HfSi3CGe3 (space group R3m) / PBEsol / density of states within about 0.2 eV of the Fermi level 0.146 states/eV per atom / shear modulus (Hill average) 39.66 GPa / Young's modulus (Hill average) 104.7 GPa / elastic constant C11 171.1 GPa / elastic constant C12 66.97 GPa / elastic constant C13 59.99 GPa
InPt2Sc3 (space group P4/mmm, tetragonal) / r2SCAN+SOC / density of states within about 0.2 eV of the Fermi level 0.580 states/eV per atom
Ba2CaNbO6 (space group C2/m), -1.5% uniaxial strain along [100] / HSE06 / density of states within about 0.2 eV of the Fermi level 0.682 states/eV per atom / energy relative to the unstrained cell 0.770 meV/atom / uniaxial stress, positive in tension -1.710 GPa
LaSi2Al2 (space group I4/mmm, tetragonal), on the lattice of LaGa2Al2 / HSE06 / density of states within about 0.2 eV of the Fermi level 0.471 states/eV per atom